Compound	Space group	System	experimental value	Theory	Remark	Result
Ta2NbRe	Fm-3m	(110) surface	-	DFT-r2SCAN	on (110), O next to Nb and Ta, H to Nb, Re and Ta	r²SCAN co-adsorption energy of adjacent H₂O fragments -2.99 eV
MgPdZn₂	I4/mmm	-	-	r2SCAN+rVV10	-	elongation of the equilibrium crystal habit 1; equilibrium morphology flatness 1.002; percentage of total facet area from the dominant form in the equilibrium morphology 46 %; average surface energy γ_avg of the Wulff particle 1.40 J/m2; formation energy ΔE_f for a 5 nm crystallite -0.268 eV atom⁻¹; Wulff shape sphericity Ψ 0.95
Sc₃Rh₄Ga(112̄0) surface	R3̄m	-	-	the study of adsorption in HSE06 (starting from r2SCAN's structures)	-	energy of oxygen adsorption with the Heyd–Scuseria–Ernzerhof (HSE06) functional -1.751 eV
hollandite TiO₂(310) surface	-	-	TiO2 (rutile, P42/mnm): mean surface energy 2.2 J/m² (surface enthalpy)	DFT-r2SCAN	-	γ_surf 0.56 J/m2
Li₅Ni₃Ti₂O₁₀	P1̄	-	-	r2SCAN+U	-	surface oxygen vacancy formation energy 1.97 eV
cubic InAs	F4̄3m	-	-	DFT-HSE06	-	N_v*K* for holes (HSE06) 1.7; minimum effective mass of holes over all directions at the HSE06 level 0.45 mₑ; HSE06 hole effective mass along the heaviest direction 0.45 mₑ; minimum vertical separation between the two highest valence bands near the VBM (HSE06) 0.00 eV; assured p-type complexity factor at the HSE06 level 1.7; assured hole density-of-states effective mass (HSE06) 0.63 mₑ
V₂SiO₅	P1̄	-	-	DFT-HSE06	-	calculated minimum direct band gap 3.01 eV; theoretical density 4.20 g cm⁻³; energy relative to the most stable decomposition products 24 meV per atom
KAuI₃	P2₁/c	-	-	r2SCAN+rVV10	-	total magnetic moment per atom 0.00 μ_B/atom
KTl(CN)₄	I4₁/a	-	-	DFT-r2SCAN	-	formation energy per atom 0.34 eV atom⁻¹
Ca₂SiS₄	Pnma	neutral S vacancy	-	DFT-r2SCAN	-	change in net magnetic moment per vacancy 0.00 μ_B
AgCuZnSiTe₄(110) surface	I4̄	-	-	RPBE	-	E_ad of H using RPBE 0.46 eV
Cd₄TeSe₂S	I4̄2m	Br-on-Se substitution	-	a hydrogen-like model (on r2SCAN+rVV10's band mass)	a hydrogen-like estimate	deepest defect level from the nearest band edge (HSE06) 0.02 eV; E_C − E_D for Br (HSE06) 0.02 eV